DFT-r2SCAN gives Ca3Ga2 (space group Immm) an incompressibility of 35 GPa.
DFT-HSE06 predicts that Na6O(PO4)Br (space group F-43m) has a calculated lowest direct bandgap of 4.03 eV and a calculated E_gap with SO coupling of 3.97 eV.
DFT-r2SCAN predicts that SrPb2Br6·5H2O (space group C2/c) has a modulus of elasticity in shear of 9.8 GPa, a tensile modulus of 25.7 GPa, a Poisson ratio of 0.31, a mass density of 4.45 g/cm³, an inverse volume compressibility of 21.8 GPa and an A_U of 0.43.
r²SCAN+rVV10 gives C10H18O5 (space group C2) a formation energy of -0.38 eV/atom.